With DFT-HSE06, we obtain for Fe₆SiN₂ (P3̄1m) (15 GPa) a maximum spin magnetic moment on a single atom of 2.196 μ_B.
Calculations on MoAg (R3̄m) with DFT-HSE06 yield an average DOS within approximately ±0.2 eV of the Fermi level of 0.544 states/eV per atom and a mean magnitude of the group velocity on the Fermi surface of 8.503 10⁵ m/s.